Calculations on TaSiC2 (space group P-4m2, #115) with WC yield a mean density of states in a window of roughly ±0.2 eV centred on EF of 0.522 states/eV per atom and a mean Fermi velocity ⟨vF⟩ of 3.968 10⁵ m/s. With DFT-PBEsol, we obtain for vacancy-ordered double perovskite Rb2WCl6 (-3% biaxial strain in the (111) plane) a mean density of states in a window of roughly ±0.2 eV centred on EF of 1.064 states/eV per atom, an E_strained − E_unstrained of 7.020 meV/atom and an avg. in-plane stress (+ = tension) of -1.336 GPa. With DFT (r2SCAN), we obtain for Si3C2Sn (space group P3m1) (+2.4% biaxial strain in the (0001) plane) a mean density of states in a window of roughly ±0.2 eV centred on EF of 0.035 states/eV per atom, an E_strained − E_unstrained of 13.92 meV/atom and an avg. in-plane stress (+ = tension) of 5.704 GPa. Calculations on rutile WO2 (space group P4_2/mnm, #136) with DFT (r2SCAN) yield a mean density of states in a window of roughly ±0.2 eV centred on EF of 0.286 states/eV per atom. Calculations on SnSi4CGe4 (space group Imm2) with GFN1-xTB (tight binding) yield a mean density of states in a window of roughly ±0.2 eV centred on EF of 0.100 states/eV per atom. With DFT-PBE, we obtain for CaAgAs (space group P6_3/mmc, #194) (on the lattice of SrAgAs) a mean density of states in a window of roughly ±0.2 eV centred on EF of 0.022 states/eV per atom. Calculations on TiTaC2 (space group Pmmn, #59) with rev-vdW-DF2 yield a mean density of states in a window of roughly ±0.2 eV centred on EF of 0.305 states/eV per atom. Calculations on La2RuAlO6 (space group P4/mmm, #123) (at 12 GPa) with DFT-PBE yield a mean density of states in a window of roughly ±0.2 eV centred on EF of 0.311 states/eV per atom, an electron spin polarization in an energy window around EF of -12.42 % and a largest single-site spin moment (m_max) of 0.326 Bohr magnetons. With DFT-PBEsol, we obtain for a two-dimensional (2D) nanosheet of VGe2As (-0.5% biaxial strain in its plane) a mean density of states in a window of roughly ±0.2 eV centred on EF of 0.393 states/eV per atom, an E_strained − E_unstrained of 0.351 meV/atom and an average in-plane stress (tensile positive) of -0.298 N/m. Calculations on Si2GeSn (space group R3m, #160) with DFT-PBE yield a mean density of states in a window of roughly ±0.2 eV centred on EF of 0.056 states/eV per atom. Calculations on Sb (space group I4_1/amd, #141) with revTPSS yield a mean density of states in a window of roughly ±0.2 eV centred on EF of 0.530 states/eV per atom and a mean Fermi velocity ⟨vF⟩ of 13.77 10⁵ m/s. Calculations on Nb2W2CN3 (space group Cmmm, #65) with DFT (r2SCAN) yield a mean density of states in a window of roughly ±0.2 eV centred on EF of 0.502 states/eV per atom.